According to r2SCAN, Cu at the coincidence interface of Ir(111) with bcc Ta(110) (most stable site, one solute atom per 0.77 nm², matched at 6:5 surface cells, rotated by 19.5°, Ta strained by 0.8% and -1.3%) (remark: an idealized interface, with no sites tried inside the Ta) has a distance from the Cu solute to the nearest Ir atom of 2.65 Å, a Q<sub>Bader</sub>(Cu solute) of 0.38 e and a Voronoi atomic volume of segregated Cu of 14.3 Å3.